Crystal	Symmetry	Method	Remark	Formation energy [eV/atom]
InAl2SbAs2	Cm	PBEsol	-	-0.26
InRh5CoMo	Pmmm	PET-OMat-S (machine-learned potential)	-	-0.17
La4Ru4SiGe3	I4mm	PBEsol	-	-0.72
RbAlCl6	P1	r2SCAN+D3(BJ)-ATM	doubtful: it includes the strain energy of another functional's geometry	-1.58
Ta2P3	P-6m2	MACE-MPA-0 (machine-learned potential)	-	-0.68
Sc2HfGa	P4/mmm	SG4	-	-0.32
TlLi2AsS4	I-42m	PBEsol	-	-0.65
GaCu2LaGe	I4mm	HSE06	-	-0.58
Ga2SbAs	Cm	PBEsol	-	-0.11
AlZnCa	F-43m	PBEsol	-	-0.07
Ba3CaBe2N4	Amm2	PBEsol	-	-0.77
Zn2HgCd3Se6	Cm	PET-OMAD-S (machine-learned potential)	-	-0.52
NiScF6	R-3	PBEsol	doubtful	-2.71
TiCu2Sn	I4/mmm	HSE06	doubtful: it includes the strain energy of another functional's geometry	-0.05
stannite SnZnAg2Te4	-	r2SCAN+rVV10	doubtful: it includes the strain energy of another functional's geometry	-0.22
GaAgCd2Te4	I-42m	PBEsol	-	-0.30